Calculated properties

ZrSnSe4 (P2/m), sheet, 1 layer by PBE+D3(BJ) → work function 5.8 eV
NaCl-type GdN (001), 10.0 Å slab by GGA-PBE → magnetic moment 3.5 μB/atom